Simulation summary

Task: estimate the LDA result for TiTaCo$_{2}$ (110) [No. 123] (film thickness 8.0 Å).
Answer: density of states N(E) averaged over approximately E$_{F}$ ± 0.2 eV 0.892 states/eV per atom